* zinc-blende mercury selenide: PET-MAD-S 1.6+D3(BJ) (machine-learned potential) bulk modulus 48 GPa; vs measured: bulk modulus 50 GPa (zincblende)
* rutile FeF2 in P42/mnm, on the lattice of MnF2: PET-OMat-S (machine-learned potential) bulk modulus 64 GPa; vs measured: unstrained FeF2 (P42/mnm): bulk modulus 100 GPa